DFT results

With GGA-PBEsol, we obtain for a thin (0001)-oriented layer of Fe2Al (around 10 Å thick, {111} surface in the parent cubic setting, substitutional Cr on the outermost Fe sites) a work function of 3.62 eV.
With r²SCAN, we obtain for the (11-20) surface plane of Ru2PtAg (R3m) (thickness t = 5.4 Å) a work function of 4.54 eV.
Calculations on ordered Cd0.4Hg0.4Zn0.2S (I-4m2) with GGA-PBEsol yield a formation energy of -0.49 eV/atom.
Calculations on neutral v_{Mg} (site 2 of 3) in Mg3CdZn2Se6 (Cm) (pure-element reservoirs, 36-atom supercell) with r²SCAN yield a formation energy of 5.39 eV.